Al7MgRu4 (space group C2, monoclinic) / r²SCAN / K0: 169 GPa
Hf5N6Sn2Ti2 (space group P-6m2, hexagonal) / r²SCAN / K0: 185 GPa